Computed values

PET-OMat-S (machine-learned potential) run on PbCuTiH6 (space group F-43m) finished: Hill shear modulus = 22.43 GPa, isotropic Young's modulus in the Voigt–Reuss–Hill (VRH) scheme = 59.94 GPa, elastic modulus C11 = 82.90 GPa, elastic modulus C12 = 50.04 GPa, elastic modulus C44 = 27.63 GPa, polycrystalline Poisson's ratio ν (Hill average) = 0.336
SevenNet-l3i5 (machine-learned potential) run on MgCdRh8Zn4Si2 (space group I4/mmm) finished: Hill shear modulus = 54.31 GPa, isotropic Young's modulus in the Voigt–Reuss–Hill (VRH) scheme = 147.2 GPa, elastic modulus C11 = 276.1 GPa, elastic modulus C12 = 135.7 GPa, elastic modulus C13 = 151.5 GPa, elastic modulus C33 = 163.6 GPa
SevenNet-0 (machine-learned potential) run on Be2ZnSe2Te (space group I-4m2) finished: Hill shear modulus = 27.10 GPa, isotropic Young's modulus in the Voigt–Reuss–Hill (VRH) scheme = 71.81 GPa, elastic modulus C11 = 110.2 GPa, elastic modulus C12 = 40.78 GPa, elastic modulus C13 = 55.24 GPa, elastic modulus C33 = 92.35 GPa
MACE-MPA-0 (machine-learned potential) run on Ni5Sn2 (space group P4/mmm) finished: Hill shear modulus = 48.02 GPa, isotropic Young's modulus in the Voigt–Reuss–Hill (VRH) scheme = 129.0 GPa, elastic modulus C11 = 169.2 GPa, elastic modulus C12 = 121.9 GPa, elastic modulus C13 = 118.0 GPa, elastic modulus C33 = 183.2 GPa
r2SCAN meta-GGA run on Cs2PtBr6 (space group Fm-3m), on the lattice of Cs2NpBr6 finished: Hill shear modulus = 4.25 GPa, isotropic Young's modulus in the Voigt–Reuss–Hill (VRH) scheme = 10.13 GPa, elastic modulus C11 = 10.49 GPa, elastic modulus C12 = 2.97 GPa, elastic modulus C44 = 4.62 GPa
MEAM (force field) run on Pd-Al compound Pd7Al3 (space group C2/m) finished: Hill shear modulus = 55.49 GPa, isotropic Young's modulus in the Voigt–Reuss–Hill (VRH) scheme = 150.2 GPa, polycrystalline Poisson's ratio ν (Hill average) = 0.353, aggregate compressional wave velocity VP = 4.962 km/s, aggregate shear-wave velocity VS = 2.362 km/s, ΘD (elastic) = 329.9 K
PET-MAD-S 1.6 (machine-learned potential) run on Zn2Hg2SSe3 (space group R3m) finished: Hill shear modulus = 19.71 GPa, isotropic Young's modulus in the Voigt–Reuss–Hill (VRH) scheme = 52.82 GPa, elastic modulus C11 = 80.27 GPa, elastic modulus C12 = 38.29 GPa, elastic modulus C13 = 37.83 GPa, elastic modulus C33 = 110.0 GPa
PET-MAD-S 1.6 (machine-learned potential) run on Mg2Pd6B (space group Fm-3m) finished: Hill shear modulus = 54.69 GPa, isotropic Young's modulus in the Voigt–Reuss–Hill (VRH) scheme = 144.4 GPa, elastic modulus C11 = 197.3 GPa, elastic modulus C12 = 102.5 GPa, elastic modulus C44 = 60.16 GPa, polycrystalline Poisson's ratio ν (Hill average) = 0.321
rev-vdW-DF2 run on HfZrSeS5 (space group Pm) finished: Hill shear modulus = 21.48 GPa, isotropic Young's modulus in the Voigt–Reuss–Hill (VRH) scheme = 54.89 GPa, polycrystalline Poisson's ratio ν (Hill average) = 0.278, direction-averaged hole mass mh (harmonic mean) = 0.624 mₑ
PET-OMAD-S (machine-learned potential) run on Ta-Pd-Sn compound Ta6PdSn (space group P3) finished: Hill shear modulus = 71.54 GPa, isotropic Young's modulus in the Voigt–Reuss–Hill (VRH) scheme = 190.6 GPa, elastic modulus C11 = 277.8 GPa, elastic modulus C12 = 131.2 GPa, elastic modulus C13 = 157.2 GPa, elastic modulus C33 = 257.9 GPa
SevenNet-0+D3(BJ) (machine-learned potential) run on C22H15I2O6P (space group P1) finished: Hill shear modulus = 6.40 GPa, isotropic Young's modulus in the Voigt–Reuss–Hill (VRH) scheme = 16.59 GPa, polycrystalline Poisson's ratio ν (Hill average) = 0.295
SevenNet-l3i5 (machine-learned potential) run on Lu2NO (space group Fd-3m) finished: Hill shear modulus = 95.30 GPa, isotropic Young's modulus in the Voigt–Reuss–Hill (VRH) scheme = 243.6 GPa, maximum zone-centre phonon frequency ω_max of the modelled cell = 442.4 cm⁻¹, energy difference ΔE with respect to the R-3m ordered configuration = 0.208 meV/atom, polycrystalline Poisson's ratio ν (Hill average) = 0.278, aggregate compressional wave velocity VP = 5.045 km/s
vdW-DF2 run on titanium sulfide TiS2 (space group P6_3/mmc) finished: Hill shear modulus = 15.99 GPa, isotropic Young's modulus in the Voigt–Reuss–Hill (VRH) scheme = 42.07 GPa, structural energy difference relative to the C2/m form = 21.44 meV/atom, polycrystalline Poisson's ratio ν (Hill average) = 0.315
MACE-MPA-0 (machine-learned potential) run on Ba4Si2N4Br2ICl (space group P1) finished: Hill shear modulus = 11.04 GPa, isotropic Young's modulus in the Voigt–Reuss–Hill (VRH) scheme = 29.76 GPa, polycrystalline Poisson's ratio ν (Hill average) = 0.348, aggregate compressional wave velocity VP = 3.414 km/s, aggregate shear-wave velocity VS = 1.650 km/s, ΘD (elastic) = 180.2 K
PET-OMAD-S (machine-learned potential) run on In4GaAs4Bi (space group R3m) finished: Hill shear modulus = 23.54 GPa, isotropic Young's modulus in the Voigt–Reuss–Hill (VRH) scheme = 61.01 GPa, elastic modulus C11 = 86.60 GPa, elastic modulus C12 = 34.38 GPa, elastic modulus C13 = 28.42 GPa, elastic modulus C33 = 93.48 GPa
MACE-MPA-0 (machine-learned potential) run on LaPd2GeSb (space group P4/nmm) finished: Hill shear modulus = 30.21 GPa, isotropic Young's modulus in the Voigt–Reuss–Hill (VRH) scheme = 81.74 GPa, elastic modulus C11 = 132.4 GPa, elastic modulus C12 = 59.16 GPa, elastic modulus C13 = 78.81 GPa, elastic modulus C33 = 140.2 GPa
Stillinger-Weber (force field) run on CdHg3STe3 (space group Amm2) finished: Hill shear modulus = 17.73 GPa, isotropic Young's modulus in the Voigt–Reuss–Hill (VRH) scheme = 47.22 GPa, polycrystalline Poisson's ratio ν (Hill average) = 0.331, aggregate compressional wave velocity VP = 3.066 km/s, aggregate shear-wave velocity VS = 1.540 km/s, ΘD (elastic) = 163.1 K
SevenNet-0 (machine-learned potential) run on thallium indium fluoride TlInF6 (space group R-3), at the lattice parameters of TlGaF6 finished: Hill shear modulus = 13.02 GPa, isotropic Young's modulus in the Voigt–Reuss–Hill (VRH) scheme = 34.43 GPa, elastic modulus C11 = 48.39 GPa, elastic modulus C12 = 13.72 GPa, elastic modulus C13 = 33.80 GPa, elastic modulus C33 = 47.87 GPa
MACE-MPA-0 (machine-learned potential) run on hafnium zirconium tantalum oxide Hf2ZrTaO8 (space group Pmm2) finished: Hill shear modulus = 22.24 GPa, isotropic Young's modulus in the Voigt–Reuss–Hill (VRH) scheme = 62.84 GPa, polycrystalline Poisson's ratio ν (Hill average) = 0.413, aggregate compressional wave velocity VP = 5.448 km/s, aggregate shear-wave velocity VS = 2.097 km/s, ΘD (elastic) = 257.8 K
PET-OMat-S (machine-learned potential) run on tantalum platinum silicide Ta2PtSi2 (space group Immm) finished: Hill shear modulus = 80.57 GPa, isotropic Young's modulus in the Voigt–Reuss–Hill (VRH) scheme = 214.5 GPa, polycrystalline Poisson's ratio ν (Hill average) = 0.331, aggregate compressional wave velocity VP = 4.909 km/s, aggregate shear-wave velocity VS = 2.468 km/s, ΘD (elastic) = 331.2 K
SevenNet-l3i5 (machine-learned potential) run on MgNiSn2O6 (space group R3) finished: Hill shear modulus = 64.44 GPa, isotropic Young's modulus in the Voigt–Reuss–Hill (VRH) scheme = 168.6 GPa, elastic modulus C11 = 259.4 GPa, elastic modulus C12 = 125.0 GPa, elastic modulus C13 = 88.40 GPa, elastic modulus C33 = 210.9 GPa
PET-MAD-S 1.6+D3(BJ) (machine-learned potential) run on BaYSe2H (space group P4/mmm), at the lattice parameters of BaYSe2F finished: Hill shear modulus = 29.86 GPa, isotropic Young's modulus in the Voigt–Reuss–Hill (VRH) scheme = 73.48 GPa, elastic modulus C11 = 121.2 GPa, elastic modulus C12 = 27.95 GPa, elastic modulus C13 = 8.94 GPa, elastic modulus C33 = 85.31 GPa
PET-OMat-S (machine-learned potential) run on Al3In2N2Sb3 (space group Cm) finished: Hill shear modulus = 31.49 GPa, isotropic Young's modulus in the Voigt–Reuss–Hill (VRH) scheme = 81.07 GPa, polycrystalline Poisson's ratio ν (Hill average) = 0.287, aggregate compressional wave velocity VP = 4.561 km/s, aggregate shear-wave velocity VS = 2.492 km/s, ΘD (elastic) = 290.7 K
PET-OMat-S (machine-learned potential) run on iron zinc germanide Fe3ZnGe2 (space group P6/mmm) finished: Hill shear modulus = 71.52 GPa, isotropic Young's modulus in the Voigt–Reuss–Hill (VRH) scheme = 179.6 GPa, elastic modulus C11 = 242.8 GPa, elastic modulus C12 = 87.23 GPa, elastic modulus C13 = 47.00 GPa, elastic modulus C33 = 255.7 GPa